{"compound": "atomic Mo adsorbed on Mo(110) precovered with 14.3 Si per nm²", "system": "1.12 nm² cell", "method": "RPBE//rev-vdW-DF2", "remark": "the same calculation in rev-vdW-DF2 missed its lab check on clean surfaces; the surface itself rearranges", "formation energy (against Mo(s)) [eV]": 0.01, "change in adsorption energy from the clean surface (positive if weaker) [eV]": -0.99}
{"compound": "Ir(cyclo[CCHCHCHCH]) adsorbed on Si-terminated IrSi(011) (axes b < a < c)", "method": "rev-vdW-DF2", "remark": "this method missed its lab check", "formation energy (against Ir(s), CH4(g) and H2(g)) [eV]": 5.60}
{"compound": "interstitial O in amorphous In-Ga-Zn oxide (In:Ga:Zn = 4:2:3)", "system": "at a site where it rests at charge 0 as a peroxide ion, with O bonded to In at 2.11 Å, In at 2.29 Å, and O bonded to In at 2.17 Å, In at 2.21 Å, Fermi level at the conduction band minimum, against ½O2", "method": "DD-PBE0", "remark": "a learned potential made the glass; not checked against measurements, and a related check on crystals missed; one site in one model", "formation energy (charge 0) [eV]": 1.00, "formation energy (charge -2) [eV]": -0.85}
{"compound": "atomic C adsorbed on Al/Sc-terminated Al3Sc(111) precovered with 13.8 Al per nm²", "system": "lateral cell area: 1.16 nm²", "method": "RPBE//rev-vdW-DF2", "remark": "the same calculation in rev-vdW-DF2 missed its lab check on clean surfaces", "formation energy (against CH4(g) and H2(g)) [eV]": 1.80}
{"compound": "SiH₃ adsorbed on the Ni/Si-terminated (111) surface of NiSi at an acetylacetonate precoverage of 1.9 nm⁻²", "system": "1.54 nm² cell, acac: acetylacetonate", "method": "r²SCAN+rVV10//rev-vdW-DF2", "remark": "the same calculation in rev-vdW-DF2 missed its lab check on clean surfaces", "formation energy (against SiH4(g) and H2(g)) [eV]": -0.86}
{"compound": "TiC", "space_group": "Fm-3m", "system": "neutral vacancy on the C sublattice, chemical-potential range limited by precipitation of the pure elements or by vacancies forming spontaneously, without other compounds as competing phases", "method": "RPBE on r²SCAN geometries", "remark": "not checked against measurements", "formation energy (Ti-rich) [eV]": 0.00, "formation energy (C-rich) [eV]": 0.50}
{"compound": "CCHCHCHCHC* on Ru(0001)", "method": "RPBE//rev-vdW-DF2", "remark": "the same calculation in rev-vdW-DF2 missed its lab check", "formation energy (against CH4(g) and H2(g)) [eV]": 7.15}
{"compound": "an O vacancy in amorphous In2O3", "system": "mean over sites, Fermi level at the conduction band minimum, against ½O2", "method": "HISS", "remark": "a learned potential made the glass; not checked against measurements; some of its traps are shallow in r2SCAN, and may ionise in a larger cell", "formation energy (charge 0) [eV]": 3.73}
{"compound": "CH₂CHCHC* on Pt(111)", "method": "RPBE//rev-vdW-DF2", "remark": "the same calculation in rev-vdW-DF2 missed its lab check", "formation energy (against CH4(g) and H2(g)) [eV]": 5.02}
{"compound": "N₂ molecule at an interstitial site in amorphous InGaZnO with an In:Ga:Zn ratio of 1:4:1", "system": "cavity-adjacent position occupied in the 0 charge state by molecular N₂, with a 2.44 Å Zn–N bond and the second N uncoordinated by metal, ε_F at the CBM, chemical potential taken from N₂ gas", "method": "HSE06", "remark": "a learned potential made the glass; not checked against measurements; without dispersion; one site in one model", "formation energy (charge 0) [eV]": 1.12}
{"compound": "peroxide center from intrinsic hole trapping (q = +2) in amorphous indium-gallium-zinc oxide with a metal atom ratio of 4:1:1", "system": "no more than a few Å from an O site at the VB top that originally had Zn–O bonds of 1.91 and 1.91 Å and one In–O bond of 2.12 Å, Fermi level at E_c, defect-free film taken as zero", "method": "HISS", "remark": "a learned potential made the glass; not checked against measurements, and a related check on crystals missed; one site in one model", "formation energy (charge +2) [eV]": 3.43}
{"compound": "atomic O on Ir(111)", "method": "rev-vdW-DF2", "remark": "this method missed its lab check", "formation energy (against H2O(g) and H2(g)) [eV]": 0.44}
{"compound": "a-InGaZnO₄ (cooled at 3 K/ps) with interstitial O", "system": "at a site where it rests at charge 0 as a peroxide ion, with O bonded to Ga at 1.93 Å, Ga at 1.94 Å, and O bonded to In at 2.25 Å, Zn at 2.38 Å, Fermi level at the conduction band minimum, against ½O2", "method": "HISS", "remark": "a learned potential made the glass; not checked against measurements, and a related check on crystals missed; a single hole may be bound too weakly; one site in one model", "formation energy (charge -1) [eV]": 0.14}
{"compound": "CH₃NC(CH₂)NCH₃ on Si-precovered (16.1 nm⁻²), Si-terminated CoSi₂(111)", "system": "lateral cell area: 1.12 nm²", "method": "r²SCAN+rVV10//rev-vdW-DF2", "remark": "the same calculation in rev-vdW-DF2 missed its lab check on clean surfaces", "formation energy (against CH4(g), NH3(g) and H2(g)) [eV]": 4.38, "change in adsorption energy from the clean surface (positive if weaker) [eV]": 0.38}
{"compound": "substitutional fluorine impurity (F_O) in an amorphous oxide of In and Zn in the atomic ratio 1:5", "system": "O site originally coordinated by two Zn (1.98, 2.01 Å) and two In (2.16, 2.23 Å), Fermi level at the CBM, relative to ½F₂ and ½O₂", "method": "DD-PBE0", "remark": "a learned potential made the glass; not checked against measurements; one site in one model", "formation energy (charge +1) [eV]": -0.70, "formation energy (charge -1) [eV]": 0.53}
{"compound": "interstitial O in amorphous In-Ga-Zn oxide (In:Ga:Zn = 1:1:4)", "system": "at a site where it rests at charge 0 as a peroxide ion, with O bonded to Ga at 1.87 Å, Zn at 2.01 Å, and O bonded to In at 2.10 Å, Ga at 2.16 Å, Fermi level at the conduction band minimum, against ½O2", "method": "HISS", "remark": "a learned potential made the glass; not checked against measurements, and a related check on crystals missed; one site in one model; includes a lasting rearrangement of the glass", "formation energy (charge 0) [eV]": 1.29, "formation energy (charge -2) [eV]": -2.73}
{"compound": "fluorine interstitial (F_i) in a-In-Ga-Zn-O with In:Ga:Zn = 3:1:2", "system": "site average, E_F at the conduction-band edge, referenced to ½F₂", "method": "HSE06", "remark": "a learned potential made the glass; not checked against measurements", "formation energy (charge -1) [eV]": -2.97}
{"compound": "CH₃N(CH₂)CH₂(ads) on RuAl(100) with Al termination", "method": "RPBE//rev-vdW-DF2", "remark": "the same calculation in rev-vdW-DF2 missed its lab check", "formation energy (against CH4(g), NH3(g) and H2(g)) [eV]": 3.42}
{"compound": "H interstitial near the Ge(001) interface with GeO₂", "system": "1.7 Å into the amorphous GeO2 from interface 1, bonded to 1 O at charge +1, bonded to 1 H at charge -1, Fermi level at the VBM of Ge, against H2 molecules", "method": "HISS", "remark": "one site in one model; not checked against measurements", "formation energy (charge +1) [eV]": -0.18}
{"compound": "SiHCl₂ on MnP-type RhSi(011), Si-terminated, in the b < a < c axis setting", "method": "rev-vdW-DF2", "remark": "this method missed its lab check; some starts fell apart, so it may be short-lived", "formation energy (against HCl(g), SiH4(g) and H2(g)) [eV]": -3.05}
{"compound": "atomic O adsorbed on Rh(111) precovered with 5.7 CO per nm²", "system": "1.57 nm² cell", "method": "optB88-vdW//rev-vdW-DF2", "remark": "the same calculation in rev-vdW-DF2 missed its lab check on clean surfaces", "formation energy (against H2O(g) and H2(g)) [eV]": 0.35}
{"compound": "chlorine interstitial (Cl_i) in a-In-Ga-Zn-O with In:Ga:Zn = 3:2:1", "system": "site average, E_F at the conduction-band edge, referenced to ½Cl₂", "method": "HSE06 (relaxed in HSE06)", "remark": "a learned potential made the glass; not checked against measurements", "formation energy (charge -1) [eV]": -0.39}
{"compound": "Ni(CH₃CH(CH₂)NC(CH₃)NCH(CH₃)CH₃)* on Al/Ni-terminated NiAl(110)", "method": "r²SCAN+rVV10//rev-vdW-DF2", "remark": "the same calculation in rev-vdW-DF2 missed its lab check", "formation energy (against Ni(s), CH4(g), NH3(g) and H2(g)) [eV]": 7.77}
{"compound": "(CH3)3CN adsorbed on Al-terminated Al3Ta(110)", "method": "optB88-vdW//rev-vdW-DF2", "remark": "the same calculation in rev-vdW-DF2 missed its lab check", "formation energy (against CH4(g), NH3(g) and H2(g)) [eV]": 1.38}